First-principles data

We ran r2SCAN meta-GGA on Al3Rh2Mn in P4/mmm, tetragonal ((001) in-plane biaxial strain of +0.75%) and found that its lowest optical-branch frequency at the BZ center (negative for an imaginary mode) is 116.9 cm-1.
We ran PBEsol+D4 on Zn4MgO5 in R3m, rhombohedral and found that its cell volume per atom is 11.6 Å³ per atom.
When Ba2PCl in R-3m, rhombohedral is calculated with GGA-PBEsol, the electron effective mass m* is 0.46 mₑ.
When chalcopyrite CdGeP2 is calculated with HSE06 hybrid DFT, the calculated minimum direct band gap is 1.718 eV. Experimentally, CdGeP2 (I-42d) has a band gap of 1.8 eV.